Computed values

formula & symmetry & case & functional & remark & substitutional energy [eV] \\
\hline
chalcopyrite silver aluminum telluride & - & point defect Lu_Ag, 1/10 substitution & DFT (PBEsol) & doubtful & 0.77 \\
LuAlO3 & Imma & Pb substituting for Al, 1 in 8 & DFT (PBEsol) & - & 9.30 \\
Hf5Ti2C7 & No. 2 & point defect B_C (site 2 of 4), 1/14 substitution & MACE-MPA-0 (machine-learned potential) & - & 1.63 \\
MgNi2Cu3 & No. 191 & point defect Zn_Mg, 1/6 substitution & DFT (PBEsol) & - & 0.67 \\
TiSnSe4 & No. 164 & point defect Ga_Sn, 1/8 substitution & optB88-vdW & doubtful: it includes the strain energy of another functional's geometry & -0.01 \\
alpha-tungsten diphosphide & - & point defect Sn_W, 1/12 substitution & r2SCAN meta-GGA & - & 4.11 \\
Mg3Zn5S5Se3 & No. 6 & point defect Cl_Se (site 3 of 3), 1/6 substitution & DFT-LDA & doubtful: it includes the strain energy of another functional's geometry & 0.91 \\
Ca3Cu4 & No. 148 & point defect Fe_Cu (site 1 of 3), 1/16 substitution & MACE-MPA-0 (machine-learned potential) & - & 1.49 \\
La2Ni2SbP & P-6m2 & Pt substituting for Ni (next to 3 Sb), 1 in 8 & r2SCAN meta-GGA & - & -0.75 \\
CdAs2 (cadmium diarsenide) & No. 98 & point defect Ca_Cd, 1/16 substitution & SevenNet-0+D3(BJ) (machine-learned potential) & doubtful: it relaxed to a cell whose proportions differ from the given one's by over 8% & -1.83 \\
MgSnZn2O4 & No. 8 & point defect Cd_Zn (site 2 of 2), 1/8 substitution & PET-OMat-S (machine-learned potential) & - & 0.62 \\
Zr2PtAu3 & No. 99 & point defect Mo_Zr (next to 6 Au and 4 Pt), 1/8 substitution & r2SCAN+rVV10 & - & 3.31 \\
In3Ga3P2Sb4 & No. 8 & point defect Sn_In (site 1 of 3), 1/9 substitution & HSE06 hybrid DFT & - & 0.53 \\
RuIr3 & P63/mmc & Cr substituting for Ru, 1 in 6 & HSE06 hybrid DFT & doubtful: it includes the strain energy of another functional's geometry & 0.17 \\
MnGa & R-3m & Pb substituting for Ga (site 2 of 3), 1 in 13 & HSE06 hybrid DFT & doubtful: it includes the strain energy of another functional's geometry & 0.90 \\
HfTiN & No. 156 & point defect S_N, 1/9 substitution & DFT (PBEsol) & - & 1.28 \\